DFT results

Task: estimate the AM05 result for v_O^0 in 2H-CuAlO2 (P63/mmc) (pure-element reservoirs, 32-atom supercell) (remark: doubtful: it includes the strain energy of another functional's geometry).
Answer: formation energy 5.65 eV

Q: What does GGA-PBE give for v_Ge^0 in ordered Ge1.5Si1.5N4 (R3) (pure-element reservoirs, 28-atom supercell) (remark: doubtful: it includes the strain energy of another functional's geometry)?
A: The formation energy is 7.63 eV.

Q: What does GGA-PBE give for v_O^0 in rutile-type IrO2 (supercell size: 24 atoms, chemical potential limit: O-rich)?
A: The formation energy is 3.29 eV.

Task: estimate the rev-vdW-DF2 result for a neutral S vacancy (site 1 of 3) in Mo2S3Se (P-6m2) (36-atom cell, from the pure elements).
Answer: formation energy 3.28 eV

Task: estimate the GGA-PBEsol result for v_Cr^0 (4-fold site) in Cr3 Li1 O8 (Pnnm) (pure-element reservoirs, 48-atom supercell) (remark: not the ground state).
Answer: formation energy 7.39 eV

Q: What does optB88-vdW give for v_W^0 in O4 Ti1 W1 (P-421m) (pure-element reservoirs, 24-atom supercell) (remark: doubtful: it includes the strain energy of another functional's geometry)?
A: The formation energy is 1.15 eV.

Q: What does GGA-PBE give for v_O^0 (next to 1 Ge, 1 Hf and 1 Sn) in ordered HfSn0.5Ge0.5O4 (Immm) (pure-element reservoirs, 36-atom supercell) (remark: doubtful: it includes the strain energy of another functional's geometry)?
A: The formation energy is 4.29 eV.

Task: estimate the PET-OMat-S+D3(BJ) (machine-learned potential) result for v_Sb^0 (site 1 of 3) in Bi1 Sb3 Se3 Te3 (Cm) (pure-element reservoirs, 30-atom supercell).
Answer: formation energy 1.51 eV

Task: estimate the r²SCAN+rVV10 result for a neutral O vacancy (site 2 of 2) in SiO2 (P213) (24-atom cell, Si-rich) (remark: doubtful: it includes the strain energy of another functional's geometry).
Answer: formation energy 1.14 eV

Task: estimate the SevenNet-l3i5 (machine-learned potential) result for v_Al^0 (site 4 of 4) in Al4 Ta1 Ti1 (Amm2) (pure-element reservoirs, 36-atom supercell).
Answer: formation energy 2.09 eV

Q: What does GGA-PBEsol give for a neutral H interstitial in spinel CdGa2O4 (Fd-3m) (28-atom cell, from the pure elements)?
A: The formation energy is 1.36 eV.

Task: estimate the GGA-PBE result for a neutral Sb-on-As antisite (site 2 of 4) in Ga5As4Sb (Cm) (30-atom cell, from the pure elements) (remark: doubtful: it includes the strain energy of another functional's geometry).
Answer: formation energy 0.64 eV

Task: estimate the GGA-PBEsol result for a neutral Al-on-Ga antisite in Ga2AlAs3 (Imm2) (30-atom cell, from the pure elements).
Answer: formation energy -0.24 eV

Task: estimate the LAK result for Sr_Mg^0 in tetragonal Sr2MgWO6 (pure-element reservoirs, 40-atom supercell) (remark: doubtful: it includes the strain energy of another functional's geometry).
Answer: formation energy 4.28 eV

Task: estimate the GGA-PBE result for Li_i^0 in tetragonal PbTiO3 (P4mm) (pure-element reservoirs, 30-atom supercell) (remark: doubtful: it includes the strain energy of another functional's geometry).
Answer: formation energy 0.28 eV

Task: estimate the r²SCAN result for a neutral In vacancy (site 2 of 4) in In4Ga3P6As (Cm) (28-atom cell, from the pure elements).
Answer: formation energy 4.63 eV

Task: estimate the MACE-MPA-0 (machine-learned potential) result for Hf_La^0 in Hf2 La1 O7 Y1 (Imma) (pure-element reservoirs, 44-atom supercell).
Answer: formation energy 1.43 eV

Q: What does PET-OMat-S (machine-learned potential) give for a neutral Hf vacancy (next to 2 C and 4 N) in Hf4CN3 (I4/mmm) (32-atom cell, from the pure elements)?
A: The formation energy is 3.56 eV.

Task: estimate the LDA result for Se_Ge^0 (next to 1 Se and 2 Te) in ordered Sn0.5Ge0.5Se0.5Te0.5 (Pm) (pure-element reservoirs, 32-atom supercell) (remark: doubtful: it includes the strain energy of another functional's geometry).
Answer: formation energy 0.91 eV

Q: What does SevenNet-l3i5 (machine-learned potential) give for a neutral O vacancy (next to 1 Ga and 2 Ge) in α-Ga4GeO8 (C2/m) (26-atom cell, from the pure elements)?
A: The formation energy is 4.23 eV.

Q: What does LAK give for Sn_Ge^0 in ordered Sn0.125Ge0.125Si0.75 (P-42m) (pure-element reservoirs, 32-atom supercell) (remark: doubtful: it includes the strain energy of another functional's geometry)?
A: The formation energy is 0.63 eV.

Q: What does r²SCAN+rVV10 give for v_Sc^0 in Cl3 Sc1 (R-3) (Cl-rich chemical potentials, 32 atoms per supercell, biaxial ε∥ = +1.5% in (0001)) (remark: doubtful: it includes the strain energy of another functional's geometry)?
A: The formation energy is 2.31 eV.

Q: What does PET-OMat-S (machine-learned potential) give for a neutral Li-on-Sn antisite (site 1 of 2) in LiSbSn2O6 (R3) (30-atom cell, from the pure elements)?
A: The formation energy is -0.55 eV.

Task: estimate the MACE-MPA-0 (machine-learned potential) result for a neutral N interstitial in chalcopyrite MgSiN2 (I-42d) (32-atom cell, from the pure elements).
Answer: formation energy 3.64 eV